Simulation summary

Q: What does LDA give for SnGe3Se3Te (Pm, No. 6) (strained +1.12% in shear between [010] and [100])?
A: The calculated band gap is 0.29 eV.

Q: What does N12 give for TaV7 (I4/mmm, No. 139) (under 12 GPa pressure)?
A: The calculated band gap is 0.00 eV.

Task: estimate the GW (G0W0@r2SCAN) result for C6H6O7 (P212121).
Answer: calculated band gap 8.10 eV

Task: estimate the HSE06 result for AuTaBr6 (R-3, No. 148) (under 8 GPa pressure).
Answer: calculated band gap 1.45 eV